We ran HSE06 on V_O + N near the interface of a-SiO2 on a-InGaZnO4 (2.2 Å into the a-InGaZnO4 from interface 1) (remark: one site in one model; a metastable level; the glass itself may hold the carrier; this method missed its lab check) and found that its Et − Ev (0/-1), a-InGaZnO4 is 1.70 eV.